Simulation summary

Compound; Space group; Theory; Result; expt.
Ag3 I4 Na1; P4̄3m; r²SCAN+rVV10; "calculated density 4.86 g cm⁻³; E_compound − E_competing phases 56 meV/atom; E_coh 2.57 eV per atom"; -
Ge1 Pd2 Sr2; Fdd2; r²SCAN; "calculated density 6.40 g cm⁻³; E_compound − E_competing phases -40 meV/atom; E_coh 3.89 eV per atom; D(E_F) 0.10 per eV per atom"; -
Na5 Te3; I4/m; r²SCAN+rVV10; "calculated density 3.73 g cm⁻³; E_compound − E_competing phases 25 meV/atom; E_coh 2.66 eV per atom"; -
B4 Hf1 Ti2; Immm; r²SCAN; "calculated density 7.30 g cm⁻³; E_compound − E_competing phases 4 meV/atom; E_coh 6.75 eV per atom; D(E_F) 0.28 per eV per atom"; -
Ni1 Re1 V2; Fm3̄m; r²SCAN; "calculated density 10.95 g cm⁻³; E_coh 5.57 eV per atom; D(E_F) 1.16 per eV per atom"; -
B5 Co2 Ta3; C2/m; GGA-PBE; "calculated density 11.90 g cm⁻³; E_compound − E_competing phases 28 meV/atom; E_coh 7.23 eV per atom; D(E_F) 0.44 per eV per atom"; -
Ni1 Y1; Cmcm; r²SCAN; "calculated density 6.10 g cm⁻³; E_compound − E_competing phases -41 meV/atom; E_coh 4.76 eV per atom; D(E_F) 0.74 per eV per atom"; -
Cu1 Rb1 S4 W1; I4̄; r²SCAN+rVV10; "calculated density 4.40 g cm⁻³; E_coh 4.53 eV per atom"; -
LiCaAu; F-43m; r²SCAN; "calculated density 5.23 g cm⁻³; E_coh 2.84 eV per atom; D(E_F) 0.373 per eV per atom"; -
As1 Cr1 Te3; P2₁/m; r²SCAN+rVV10; "calculated density 6.17 g cm⁻³; E_compound − E_competing phases -6 meV/atom; E_coh 3.10 eV per atom"; -
Ba5In3; I4/mcm; r²SCAN+rVV10; "calculated density 4.77 g cm⁻³; E_compound − E_competing phases 35 meV/atom; E_coh 2.83 eV per atom; D(E_F) 0.95 per eV per atom"; -
Ce1 Mo2 O7; I4/mmm; r²SCAN+U; "calculated density 5.84 g cm⁻³; E_compound − E_competing phases 104 meV/atom; D(E_F) 0.29 per eV per atom"; -
PaV2O6; P-31m; r²SCAN; "calculated density 6.81 g cm⁻³; E_coh 6.75 eV per atom; D(E_F) 0.672 per eV per atom"; -
O6 Pd2 Zr1; P3̄1m; r²SCAN+rVV10; "calculated density 6.58 g cm⁻³; E_coh 5.10 eV per atom"; -
C2 Cu1 K1 N2; C2/m; r²SCAN; "calculated density 2.07 g cm⁻³; E_compound − E_competing phases 168 meV/atom; E_coh 5.01 eV per atom"; C2 Cu1 K1 N2 (P21/c): density 2.38 g/cm³
Br6 In2 Sn1; R3; r²SCAN+rVV10; "calculated density 4.71 g cm⁻³; E_compound − E_competing phases 29 meV/atom; E_coh 2.83 eV per atom"; -
Al1 Cd1 Ga1 Te4; C222₁; r²SCAN+rVV10; "calculated density 5.18 g cm⁻³; E_compound − E_competing phases 50 meV/atom; E_coh 3.04 eV per atom"; -
Eu1 N1 Nb1 O2; Pmc2₁; r²SCAN; "calculated density 7.37 g cm⁻³; E_compound − E_competing phases -14 meV/atom; E_coh 6.38 eV per atom; D(E_F) 0.29 per eV per atom"; -
AgCoF₃ perovskite; -; r²SCAN+U; "calculated density 5.79 g cm⁻³; E_compound − E_competing phases 35 meV/atom"; -
LuSCl; P21/c; r²SCAN+rVV10; "calculated density 5.88 g cm⁻³; E_compound − E_competing phases 30 meV/atom; E_coh 5.44 eV per atom"; -
Eu2O2Se; P-3m1; r²SCAN; "calculated density 7.39 g cm⁻³; E_coh 5.29 eV per atom; D(E_F) 0.83 per eV per atom"; -
cubic Ag2O; Pn-3m; r²SCAN+rVV10; "calculated density 7.28 g cm⁻³; E_coh 3.19 eV per atom"; density 7.14 g/cm³ (298 K), cohesive energy 849.32 kJ/mol (298 K)
NaMoF4; P21/c; r²SCAN+U; "calculated density 3.84 g cm⁻³; E_compound − E_competing phases 5 meV/atom"; -
In1 Li2; Cmcm; r²SCAN; "calculated density 3.84 g cm⁻³; E_compound − E_competing phases -11 meV/atom; E_coh 2.21 eV per atom; D(E_F) 0.24 per eV per atom"; -